DFT results

At the r2SCAN level, Al on Zn's site next to Na on Zn's site in zinc-blende ZnS in F-43m (charge 0, Cs symmetry) (remark: the defect has a further local mode, which wasn't calculated) shows an average Al–S bond length (4 bonds of the defect Al, 64-site supercell, single k-point) of 2.266 angstrom and a total spin moment m_spin of 0 Bohr magnetons.